First-principles data

At the DFT (PBEsol) level, Al2AsGaSb2 in No. 44 shows a V/N of 27 A^3/atom. At the PET-OMAD-S (machine-learned potential) level, lutetium orthoniobate (LuNbO4) in No. 141 shows a V/N of 14 A^3/atom. At the DFT (PBEsol) level, GeNiPdSi in No. 11 shows a V/N of 14 A^3/atom. According to MACE-MPA-0 (machine-learned potential), CCr2NNb2 in No. 11 has a V/N of 12 A^3/atom.